orthorhombic magnesium orthosilicate (Mg2SiO4) (space group Fddd, no. 70), (010) slab, thickness t = 11.6 Å by r2SCAN+D3(BJ) → surface energy 1.2 J m-2